Simulation summary

## MgSnSb2(11-20) slab [R3m, no. 160], thickness t = 9.3 Å
PBEsol results
surface energy σ: 0.42 J m-2

## BaZnO2 [P3121]
PBEsol results
unit-cell edge length a: 5.879 Å
unit cell dimension c: 6.717 Å
calculated density: 5.815 g/cm3
average nearest-neighbor distance ⟨dNN⟩: 2.105 Å
min. internuclear distance: 1.922 Å
experiment: a = 5.886 Å (hexagonal, distorted low-quartz type)